Relaxed structures from a DFT study of these cases:
- an O vacancy with 2 N in place of 2 O beside it near the interface of SiO2 on the polar faces of GaN
- an O vacancy near the interface of SiO2 on the polar faces of GaN

They can include metastable forms and reference structures, such as a clean host or a free molecule. Learned potentials proposed many of the starting structures, and made any amorphous part.

A periodic cell (Ga79H6N77O70Si33, charge -1, net moment 1 μB), relaxed in r2SCAN:
265
Lattice="11.4786 0 0 -0.4415 11.4701 0 0.483 -0.349 25.1699" pbc="T T T"
N 2.289 8.87 0.433
N 8.447 7.227 0.508
N 4.582 11.132 0.598
N 9.365 4.206 0.696
N 6.234 4.904 0.74
N 3.208 5.756 0.715
N 0.102 6.504 0.709
N 5.399 8.031 0.685
N 1.876 0.484 0.842
N 0.996 3.494 0.844
N 10.698 9.588 0.82
N 7.709 10.373 0.83
N 10.301 1.212 0.901
N 7.182 1.948 0.89
N 4.095 2.747 0.958
Ga 4.059 9.368 1.22
Ga 3.707 0.906 1.346
Ga 7.999 5.457 1.268
Ga 1.864 7.085 1.265
Ga 10.241 7.76 1.253
Ga 7.184 8.57 1.326
Ga 1.016 10.113 1.32
Ga 6.746 0.134 1.38
Ga 8.961 2.455 1.434
Ga 2.748 4.021 1.44
Ga 11.106 4.764 1.36
Ga 4.982 6.224 1.374
Ga 0.551 1.728 1.496
Ga 5.864 3.209 1.523
Ga 9.44 10.911 1.489
N 1.881 7.073 3.243
N 10.234 7.803 3.235
N 4.073 9.343 3.217
N 6.734 0.148 3.337
N 3.666 0.918 3.322
N 11.13 4.752 3.313
N 8.041 5.524 3.253
N 4.966 6.283 3.312
N 7.17 8.563 3.273
N 1.008 10.096 3.277
N 0.569 1.706 3.412
N 8.933 2.467 3.382
N 5.85 3.218 3.434
N 2.752 4.005 3.369
N 9.4 10.872 3.408
Ga 0.103 6.552 3.905
Ga 8.491 7.292 3.936
Ga 5.394 8.076 3.929
Ga 2.332 8.838 3.938
Ga 10.726 9.566 3.946
Ga 1.9 0.404 3.962
Ga 10.272 1.199 4.016
Ga 7.173 1.927 4.01
Ga 4.066 2.704 4.008
Ga 0.982 3.504 3.998
Ga 9.36 4.27 3.965
Ga 6.296 5.025 3.981
Ga 3.195 5.8 3.959
Ga 7.615 10.342 3.967
Ga 4.526 11.105 3.962
N 1.888 0.411 5.907
N 7.154 1.944 5.945
N 0.981 3.494 5.922
N 9.358 4.28 5.913
N 6.282 5.033 5.922
N 3.203 5.795 5.903
N 0.109 6.556 5.867
N 8.489 7.313 5.89
N 5.403 8.077 5.897
N 2.334 8.848 5.895
N 10.732 9.585 5.89
N 7.609 10.352 5.914
N 4.526 11.115 5.922
N 10.268 1.197 5.954
N 4.061 2.717 5.954
Ga 8.923 2.485 6.532
Ga 11.143 4.774 6.541
Ga 1.874 7.064 6.537
Ga 10.256 7.819 6.549
Ga 9.393 10.849 6.528
Ga 6.733 0.153 6.572
Ga 3.638 0.916 6.577
Ga 0.583 1.698 6.554
Ga 5.839 3.25 6.56
Ga 2.733 4.021 6.566
Ga 8.032 5.549 6.584
Ga 4.96 6.299 6.584
Ga 7.168 8.576 6.574
Ga 4.091 9.34 6.588
Ga 1.003 10.112 6.573
N 6.739 0.168 8.529
N 3.64 0.924 8.529
N 0.597 1.685 8.492
N 8.901 2.494 8.463
N 5.829 3.267 8.507
N 2.705 4.031 8.496
N 11.149 4.763 8.476
N 8.011 5.556 8.535
N 4.963 6.294 8.543
N 1.882 7.069 8.467
N 10.244 7.834 8.489
N 7.171 8.59 8.528
N 1.011 10.13 8.526
N 9.403 10.849 8.457
N 4.104 9.347 8.56
Ga 10.268 1.193 8.984
Ga 7.131 1.974 9.106
Ga 4.035 2.758 9.078
Ga 9.374 4.294 9.074
Ga 0.11 6.569 9.112
Ga 0.962 3.462 9.197
Ga 3.18 5.797 9.197
Ga 8.499 7.328 9.217
Ga 5.435 8.051 9.214
Ga 2.301 8.826 9.159
Ga 10.729 9.599 9.19
Ga 7.663 10.371 9.169
Ga 4.537 11.152 9.173
Ga 1.887 0.426 9.255
Ga 6.259 5.024 9.259
N 10.207 1.246 10.859
N 3.999 2.789 10.959
N 9.36 4.285 11.007
N 0.11 6.574 10.995
N 7.119 1.993 11.099
N 3.179 5.79 11.114
N 2.327 8.828 11.098
N 10.777 9.631 11.132
N 7.718 10.399 11.097
N 0.906 3.398 11.159
N 8.468 7.317 11.167
N 5.436 8.066 11.218
N 4.56 11.167 11.199
N 1.931 0.448 11.279
Ga 8.921 2.503 11.338
N 6.23 4.991 11.277
Ga 4.079 9.347 11.504
Ga 11.145 4.808 11.646
Ga 9.507 10.981 11.742
Ga 6.829 0.182 11.761
Ga 3.727 1.079 11.756
Ga 5.707 3.167 11.75
Ga 2.676 4.009 11.789
Ga 8.05 5.518 11.794
Ga 1.824 7.026 11.834
Ga 7.231 8.648 11.845
Ga 0.388 1.57 11.854
Ga 10.299 7.817 11.861
Ga 1.043 10.091 11.908
Ga 4.88 6.281 11.956
N 10.918 0.401 13.171
O 4.881 2.032 13.217
H 2.713 3.939 13.309
H 1.724 6.984 13.348
O 11.114 5.2 13.395
O 7.226 0.235 13.515
O 8.415 5.184 13.518
O 7.171 9.033 13.622
O 1.492 9.795 13.649
O 4.819 6.301 13.787
Si 9.816 5.148 14.326
Si 7.199 10.431 14.428
Si 10.363 0.392 14.74
Si 4.904 2.45 14.818
O 3.26 8.099 14.849
O 6.077 3.592 14.89
Si 2.43 9.486 14.905
O 3.582 10.65 14.916
O 8.736 10.757 14.939
O 9.853 3.749 15.13
Si 3.96 6.659 15.11
O 3.442 2.966 15.271
O 2.797 5.533 15.35
O 9.853 6.433 15.355
O 6.137 10.371 15.662
O 5.33 1.236 15.785
O 0.879 3.638 15.782
N 10.844 1.324 15.934
Si 2.422 4.062 15.925
O 7.463 5.699 16.039
Si 4.73 11.107 15.972
Si 10.893 2.959 16.124
Si 6.802 4.21 16.213
O 1.609 9.506 16.288
Si 8.695 6.715 16.433
O 4.832 6.778 16.519
O 8.37 8.315 16.584
O 7.812 3.132 16.846
O 10.575 9.787 16.842
O 5.607 4.417 17.297
Si 9.086 9.505 17.443
O 2.693 4.081 17.501
Si 0.57 9.531 17.496
O 4.229 10.749 17.468
O 10.318 3.337 17.644
O 8.116 10.789 17.68
Si 5.296 5.917 17.837
O 9.175 6.299 17.926
Si 8.794 3.095 18.147
O 0.59 8.113 18.306
O 0.995 10.734 18.513
O 6.632 6.387 18.679
O 8.589 1.674 18.887
Si 2.793 4.832 18.9
O 4.085 5.82 18.905
Si 4.885 -0.251 19.005
Si 8.031 0.169 18.977
O 9.446 9.067 18.978
O 6.438 0.143 19.127
Si 8.138 5.867 19.094
O 8.272 4.251 19.191
O 1.492 5.742 19.205
O 4.032 1.105 19.279
Si 1.016 7.231 19.6
O 2.957 3.618 19.937
Si 1.217 -0.181 20.025
O 4.014 9.985 19.993
O 1.669 1.36 20.249
Si 3.151 2.058 20.261
O 2.268 7.982 20.296
Si 9.477 10.002 20.311
O 8.154 10.915 20.323
O 10.707 11.049 20.403
O 8.601 6.553 20.483
O 11.248 7.034 20.642
Si 2.864 9.337 20.949
O 1.676 10.429 21.055
Si 9.793 7.291 21.292
O 9.557 8.885 21.461
O 3.956 2.164 21.658
O 5.349 0.025 22.326
O 3.249 8.936 22.485
Si 4.834 1.464 22.796
O 9.675 6.727 22.838
O 5.744 8.96 23.401
O 4.905 4.462 23.511
O 11.066 4.579 23.541
O 1.11 7.659 23.505
O 6.047 2.234 23.56
O 9.768 2.232 23.615
O 8.353 4.409 23.623
O 2.319 5.058 23.556
O 1.118 1.206 23.724
O 6.979 6.571 23.655
O 7.784 -0.238 23.793
O 4.283 6.909 23.793
O 8.338 8.646 23.804
Si 2.276 8.714 23.782
Ga 5.599 10.698 23.778
O 9.912 10.665 23.814
O 3.7 1.03 23.945
Ga 0.749 5.909 23.919
Si 8.534 7.062 23.936
O 1.625 10.212 23.868
Si 9.783 3.772 24.041
Ga 6.595 4.003 23.96
Ga 10.853 0.905 24.098
Si 3.769 5.389 24.089
Si 5.737 7.562 24.085
Si 8.445 10.179 24.228
Si 2.305 0.289 24.252
H 7.635 1.567 25.033
H 1.491 3.095 24.99
H 11.129 9.359 24.973
H 4.652 2.425 25.113

A periodic cell (Ga79H6N77O70Si33, charge -2), relaxed in r2SCAN:
265
Lattice="11.4786 0 0 -0.4415 11.4701 0 0.483 -0.349 25.1699" pbc="T T T"
N 2.298 8.853 0.421
N 8.453 7.208 0.508
N 4.588 11.118 0.594
N 9.374 4.187 0.687
N 6.244 4.884 0.733
N 3.217 5.736 0.704
N 0.111 6.484 0.703
N 5.405 8.015 0.676
N 1.882 0.468 0.832
N 1.003 3.473 0.838
N 10.704 9.568 0.813
N 7.715 10.361 0.833
N 10.309 1.194 0.895
N 7.192 1.931 0.886
N 4.104 2.726 0.951
Ga 4.066 9.351 1.22
Ga 8.008 5.436 1.272
Ga 1.874 7.066 1.264
Ga 10.25 7.74 1.258
Ga 7.191 8.554 1.329
Ga 1.024 10.094 1.317
Ga 6.752 0.12 1.388
Ga 3.712 0.888 1.352
Ga 8.971 2.437 1.438
Ga 2.757 3.999 1.435
Ga 11.116 4.744 1.362
Ga 4.991 6.205 1.371
Ga 0.559 1.708 1.5
Ga 5.872 3.189 1.523
Ga 9.45 10.893 1.492
N 8.052 5.495 3.25
N 1.891 7.047 3.236
N 10.245 7.776 3.233
N 4.084 9.319 3.206
N 6.744 0.124 3.335
N 3.671 0.892 3.318
N 11.139 4.725 3.311
N 4.978 6.256 3.302
N 7.182 8.537 3.268
N 1.016 10.072 3.267
N 0.577 1.679 3.411
N 8.945 2.44 3.381
N 5.859 3.192 3.429
N 2.76 3.978 3.359
N 9.413 10.848 3.406
Ga 0.115 6.525 3.913
Ga 8.501 7.263 3.94
Ga 5.404 8.05 3.928
Ga 2.342 8.816 3.935
Ga 1.907 0.376 3.972
Ga 10.282 1.171 4.03
Ga 7.183 1.903 4.016
Ga 4.075 2.678 4.013
Ga 0.995 3.476 4.002
Ga 9.37 4.242 3.972
Ga 6.306 4.998 3.986
Ga 3.207 5.771 3.956
Ga 10.738 9.54 3.951
Ga 7.628 10.316 3.973
Ga 4.535 11.08 3.964
N 1.893 0.375 5.911
N 7.167 1.916 5.943
N 0.994 3.459 5.923
N 9.369 4.243 5.915
N 6.296 4.999 5.922
N 3.219 5.756 5.891
N 0.124 6.52 5.871
N 8.501 7.274 5.89
N 5.417 8.045 5.881
N 2.346 8.824 5.88
N 10.746 9.55 5.89
N 7.629 10.318 5.911
N 4.538 11.087 5.909
N 10.28 1.162 5.966
N 4.069 2.686 5.952
Ga 8.932 2.448 6.548
Ga 11.153 4.731 6.543
Ga 1.905 7.04 6.525
Ga 9.409 10.808 6.546
Ga 6.745 0.119 6.573
Ga 3.647 0.88 6.585
Ga 0.597 1.667 6.574
Ga 5.846 3.215 6.57
Ga 2.744 3.989 6.58
Ga 8.043 5.511 6.594
Ga 4.973 6.272 6.588
Ga 10.266 7.787 6.55
Ga 7.176 8.542 6.579
Ga 4.106 9.308 6.589
Ga 1.015 10.073 6.595
N 1.931 7.043 8.44
N 6.762 0.126 8.509
N 3.642 0.88 8.523
N 0.607 1.658 8.514
N 8.914 2.454 8.477
N 5.831 3.224 8.511
N 2.708 3.991 8.512
N 11.152 4.71 8.479
N 8.02 5.508 8.549
N 4.977 6.264 8.531
N 10.258 7.787 8.493
N 7.185 8.548 8.522
N 4.127 9.31 8.526
N 1.018 10.08 8.549
N 9.435 10.796 8.478
Ga 10.28 1.147 8.996
Ga 0.169 6.523 9.026
Ga 7.133 1.925 9.118
Ga 4.037 2.704 9.093
Ga 9.379 4.248 9.101
Ga 0.969 3.43 9.232
Ga 3.208 5.764 9.197
Ga 8.496 7.286 9.206
Ga 2.363 8.8 9.208
Ga 10.753 9.54 9.229
Ga 7.672 10.329 9.165
Ga 4.551 11.091 9.2
Ga 1.898 0.379 9.263
Ga 6.248 4.989 9.261
Ga 5.431 8.036 9.261
N 10.224 1.173 10.868
N 0.22 6.505 10.892
N 3.978 2.74 10.976
N 7.137 1.957 11.1
N 9.363 4.234 11.057
N 3.221 5.745 11.113
N 2.387 8.795 11.107
N 7.733 10.348 11.086
N 4.585 11.158 11.137
N 0.886 3.386 11.24
N 8.518 7.254 11.184
N 5.488 8.016 11.201
N 10.776 9.488 11.236
N 1.91 0.39 11.287
N 6.213 4.938 11.268
Ga 8.937 2.43 11.374
Ga 11.137 4.825 11.639
Ga 10.353 7.614 11.646
Ga 6.808 0.129 11.728
Ga 3.742 0.99 11.72
Ga 5.704 3.113 11.751
Ga 2.704 3.985 11.811
Ga 8.003 5.458 11.786
Ga 1.913 7.028 11.793
Ga 7.225 8.604 11.836
Ga 9.499 10.904 11.771
Ga 0.386 1.507 11.877
Ga 1.113 10.004 11.922
Ga 4.911 6.298 11.955
Ga 4.133 9.339 12.038
O 10.661 5.932 13.107
N 10.878 0.365 13.196
O 4.924 2.053 13.24
H 2.718 3.951 13.338
H 1.694 6.885 13.301
O 7.277 0.188 13.474
O 8.179 5.271 13.575
O 7.394 8.992 13.62
O 1.374 9.744 13.715
O 4.803 6.376 13.803
Si 9.62 5.452 14.265
Si 7.213 10.391 14.405
Si 10.27 0.456 14.735
Si 4.938 2.45 14.83
O 6.043 3.656 14.926
O 10.044 4.044 14.916
Si 2.368 9.502 14.944
O 3.161 8.096 14.998
O 3.473 10.705 15.033
O 8.688 10.803 15.041
Si 3.953 6.698 15.134
O 3.48 2.929 15.343
O 9.676 6.677 15.342
O 2.848 5.516 15.375
O 6.077 10.293 15.573
O 0.935 3.651 15.712
O 5.41 1.226 15.77
N 10.655 1.519 15.849
Si 2.47 4.054 15.943
Si 10.886 3.135 16.006
Si 4.732 11.102 15.965
O 7.38 5.808 16.091
Si 6.762 4.294 16.226
O 1.523 9.566 16.325
Si 8.56 6.88 16.477
O 4.826 6.807 16.553
O 8.219 8.463 16.66
O 7.856 3.252 16.777
O 10.495 9.886 16.884
O 5.606 4.449 17.36
O 10.322 3.551 17.524
O 2.64 4.096 17.538
Si 0.492 9.592 17.524
Si 8.996 9.643 17.476
O 4.344 10.785 17.508
O 8.026 10.921 17.719
Si 5.269 5.956 17.875
O 9.119 6.448 17.934
Si 8.831 3.221 18.081
O 0.501 8.163 18.318
O 0.929 10.781 18.556
O 6.59 6.447 18.733
O 8.646 1.807 18.847
Si 2.752 4.872 18.924
O 4.047 5.853 18.928
Si 4.909 -0.166 19.031
Si 8.02 0.33 19.02
O 9.368 9.196 19.009
O 8.291 4.344 19.15
Si 8.114 5.956 19.106
O 6.429 0.344 19.226
O 1.46 5.802 19.225
O 3.974 1.149 19.254
Si 0.986 7.3 19.601
O 2.924 3.669 19.977
O 4.044 10.054 20.011
Si 1.204 -0.131 20.07
O 2.254 8.071 20.245
O 1.641 1.416 20.279
Si 3.129 2.101 20.271
Si 9.439 10.097 20.358
O 8.164 11.081 20.363
O 8.586 6.611 20.502
O 10.71 11.087 20.499
O 11.232 7.124 20.664
Si 2.881 9.392 20.942
O 1.712 10.502 21.075
Si 9.772 7.359 21.311
O 9.488 8.946 21.479
O 3.975 2.17 21.645
O 5.349 0.017 22.333
O 3.254 8.931 22.465
Si 4.837 1.46 22.792
O 9.68 6.756 22.841
O 5.739 8.95 23.392
O 4.918 4.457 23.496
O 11.064 4.58 23.524
O 2.327 5.041 23.544
O 1.129 7.642 23.489
O 6.053 2.227 23.553
O 9.782 2.223 23.6
O 8.362 4.4 23.611
O 6.981 6.558 23.647
O 1.118 1.183 23.709
O 7.787 -0.253 23.787
O 4.284 6.899 23.783
O 8.321 8.634 23.821
Si 2.291 8.699 23.772
O 9.91 10.65 23.811
Ga 5.6 10.687 23.785
O 3.694 1.033 23.93
Ga 0.759 5.894 23.919
Si 8.533 7.051 23.945
O 1.637 10.196 23.86
Si 9.791 3.762 24.035
Ga 6.604 3.994 23.962
Ga 10.855 0.889 24.098
Si 3.777 5.375 24.082
Si 5.739 7.552 24.08
Si 2.309 0.275 24.245
Si 8.445 10.169 24.236
H 7.646 1.548 25.03
H 1.495 3.072 24.985
H 11.133 9.337 24.967
H 4.663 2.401 25.107

A periodic cell (Ga79H6N77O70Si33, charge +4), relaxed in HSE06:
265
Lattice="11.4786 0 0 -0.4415 11.4701 0 0.483 -0.349 25.1699" pbc="T T T"
N 2.31 8.876 0.441
N 8.468 7.236 0.52
N 4.606 11.148 0.605
N 9.395 4.215 0.712
N 6.26 4.913 0.749
N 3.233 5.763 0.716
N 0.129 6.51 0.732
N 5.421 8.047 0.686
N 1.903 0.492 0.85
N 10.722 9.601 0.833
N 10.324 1.218 0.92
N 7.211 1.957 0.904
N 1.02 3.5 0.859
N 7.734 10.382 0.854
N 4.122 2.755 0.969
Ga 10.267 7.772 1.242
Ga 4.083 9.382 1.201
Ga 3.732 0.917 1.338
Ga 8.024 5.461 1.257
Ga 1.894 7.092 1.254
Ga 7.205 8.579 1.319
Ga 1.041 10.123 1.312
Ga 6.77 0.147 1.375
Ga 8.989 2.465 1.433
Ga 2.775 4.028 1.428
Ga 11.133 4.77 1.364
Ga 5.008 6.236 1.355
Ga 0.576 1.735 1.494
Ga 5.892 3.218 1.515
Ga 9.466 10.922 1.495
N 1.909 7.087 3.244
N 10.263 7.82 3.245
N 4.1 9.357 3.212
N 3.689 0.929 3.33
N 11.158 4.762 3.335
N 8.073 5.532 3.26
N 4.996 6.295 3.304
N 7.199 8.575 3.283
N 1.031 10.11 3.29
N 6.764 0.162 3.351
N 0.594 1.716 3.429
N 8.966 2.476 3.4
N 5.884 3.228 3.438
N 2.779 4.016 3.373
N 9.429 10.886 3.433
Ga 1.926 0.419 3.942
Ga 9.385 4.278 3.949
Ga 6.324 5.038 3.948
Ga 3.226 5.814 3.92
Ga 0.134 6.568 3.873
Ga 8.52 7.299 3.908
Ga 5.418 8.087 3.891
Ga 2.362 8.851 3.905
Ga 10.752 9.579 3.931
Ga 7.644 10.354 3.948
Ga 4.553 11.116 3.928
Ga 10.3 1.213 4.008
Ga 7.206 1.942 3.994
Ga 4.099 2.718 3.973
Ga 1.014 3.513 3.981
N 1.913 0.432 5.923
N 4.103 2.733 5.941
N 1.014 3.504 5.938
N 9.384 4.28 5.93
N 6.313 5.047 5.911
N 3.236 5.815 5.88
N 0.14 6.577 5.867
N 8.523 7.317 5.893
N 5.428 8.091 5.882
N 2.365 8.863 5.888
N 10.754 9.604 5.92
N 7.646 10.368 5.934
N 4.554 11.128 5.911
N 10.301 1.21 5.994
N 7.199 1.964 5.958
Ga 6.754 0.176 6.515
Ga 3.679 0.94 6.517
Ga 0.613 1.715 6.531
Ga 8.958 2.494 6.527
Ga 5.874 3.268 6.518
Ga 2.785 4.043 6.501
Ga 11.167 4.794 6.478
Ga 8.056 5.552 6.541
Ga 4.99 6.311 6.528
Ga 1.914 7.077 6.484
Ga 10.284 7.825 6.502
Ga 7.19 8.577 6.505
Ga 4.123 9.354 6.538
Ga 1.043 10.123 6.513
Ga 9.418 10.871 6.505
N 11.168 4.795 8.439
N 1.926 7.084 8.443
N 6.757 0.195 8.497
N 3.681 0.951 8.499
N 8.958 2.49 8.537
N 5.874 3.28 8.495
N 2.771 4.064 8.45
N 8.038 5.554 8.529
N 4.999 6.303 8.511
N 10.273 7.847 8.512
N 7.189 8.583 8.488
N 1.049 10.14 8.516
N 9.425 10.882 8.541
N 0.622 1.711 8.568
N 4.134 9.365 8.552
Ga 10.305 1.219 8.989
Ga 4.08 2.782 9.027
Ga 9.411 4.318 9.045
Ga 0.175 6.568 9.02
Ga 1.965 0.424 9.147
Ga 7.153 1.986 9.074
Ga 1.031 3.561 9.059
Ga 3.233 5.821 9.148
Ga 8.493 7.324 9.12
Ga 5.453 8.05 9.144
Ga 2.346 8.832 9.107
Ga 10.785 9.615 9.067
Ga 7.613 10.363 9.052
Ga 4.564 11.174 9.109
Ga 6.278 5.037 9.213
N 4.037 2.813 10.923
N 0.169 6.596 10.949
N 0.985 3.552 11.041
N 9.411 4.294 11.001
N 7.646 10.376 11.011
N 7.165 2 11.095
N 3.223 5.836 11.086
N 2.362 8.856 11.074
N 10.303 1.221 11.168
N 8.506 7.326 11.155
N 5.461 8.069 11.167
N 10.801 9.636 11.191
N 4.578 11.189 11.16
N 1.983 0.458 11.274
Ga 8.938 2.534 11.345
N 6.25 5.021 11.27
Ga 0.634 1.764 11.398
Ga 10.312 7.805 11.39
Ga 4.129 9.368 11.403
Ga 9.403 10.874 11.354
Ga 11.169 4.852 11.62
Ga 6.815 0.205 11.723
Ga 3.797 1.113 11.728
Ga 5.745 3.193 11.703
Ga 2.765 4.069 11.742
Ga 8.061 5.501 11.76
Ga 1.894 7.057 11.807
Ga 7.207 8.629 11.788
Ga 1.132 10.097 11.876
Ga 4.901 6.322 11.952
O 4.904 2.032 13.182
H 2.704 3.919 13.265
H 1.699 7.037 13.319
O 11.077 5.3 13.366
O 7.239 0.163 13.476
O 8.399 5.177 13.498
O 7.233 8.973 13.577
O 1.34 9.794 13.663
O 4.709 6.509 13.775
Si 9.786 5.206 14.289
Si 7.087 10.346 14.378
Si 4.915 2.409 14.786
N 11.526 0.722 14.903
O 6.068 3.561 14.899
Si 2.293 9.503 14.923
O 3.482 10.614 14.924
O 8.649 10.665 14.956
O 9.898 3.778 15.112
Si 3.876 6.696 15.144
O 3.005 8.074 15.067
O 3.45 2.907 15.262
O 2.793 5.477 15.316
O 9.803 6.449 15.362
O 6.032 10.273 15.597
O 5.34 1.171 15.715
Si 9.933 11.125 15.683
N 10.846 1.324 15.793
O 0.931 3.528 15.803
Si 2.5 4.027 15.942
O 7.427 5.672 16.01
Si 4.654 11.067 15.961
Si 10.911 3.179 16.18
Si 6.753 4.196 16.226
O 1.34 9.741 16.234
Si 8.642 6.649 16.462
O 4.783 6.763 16.527
O 8.334 8.268 16.656
O 7.821 3.152 16.848
O 10.352 10.047 16.85
O 5.574 4.408 17.303
O 2.689 4.067 17.512
O 4.176 10.772 17.466
Si 8.837 9.433 17.622
Si 0.558 9.625 17.595
O 10.292 3.192 17.658
O 7.945 10.76 17.718
Si 5.249 5.907 17.853
O 9.141 6.221 17.929
Si 8.719 3.072 18.197
O 0.477 8.181 18.25
O 0.793 10.868 18.555
O 6.613 6.365 18.657
O 8.56 1.624 18.867
Si 2.741 4.846 18.914
O 4.048 5.809 18.919
Si 4.768 -0.2 19.017
O 9.486 9.139 19.03
Si 7.895 0.175 19.064
O 1.428 5.786 19.077
Si 8.096 5.844 19.132
O 6.322 0.215 19.161
O 3.895 1.143 19.241
O 8.257 4.223 19.231
Si 0.952 7.246 19.562
O 2.834 3.647 19.962
O 3.909 10.029 19.973
Si 1.125 -0.117 20.149
O 2.214 8.014 20.177
Si 3.103 2.1 20.311
O 8.051 10.874 20.345
O 1.62 1.391 20.363
Si 9.427 10.051 20.427
O 8.569 6.581 20.468
O 10.602 11.142 20.492
O 11.187 7.059 20.579
Si 2.801 9.323 20.938
O 1.566 10.37 21.038
Si 9.762 7.285 21.317
O 9.525 8.881 21.487
O 4 2.198 21.63
O 5.354 0.058 22.336
O 3.214 8.88 22.428
Si 4.851 1.501 22.805
O 9.656 6.723 22.834
O 5.724 8.979 23.399
O 4.944 4.51 23.497
O 1.118 7.664 23.528
O 6.06 2.268 23.561
O 9.792 2.251 23.63
O 11.08 4.607 23.55
O 2.348 5.063 23.557
O 1.128 1.184 23.73
O 8.383 4.444 23.653
O 6.979 6.585 23.658
O 7.804 -0.24 23.81
O 4.278 6.941 23.813
O 8.343 8.647 23.829
Si 2.302 8.7 23.79
Ga 5.618 10.718 23.776
O 9.92 10.67 23.826
O 3.704 1.084 23.939
Ga 0.787 5.905 23.942
O 1.714 10.222 23.862
Ga 6.62 4.031 23.96
Si 8.53 7.058 23.956
Ga 10.863 0.912 24.113
Si 9.809 3.79 24.055
Si 3.795 5.407 24.086
Si 5.742 7.583 24.084
Si 2.335 0.302 24.259
Si 8.46 10.18 24.254
H 7.671 1.578 25.048
H 1.51 3.1 25.007
H 11.144 9.378 24.988
H 4.681 2.428 25.124
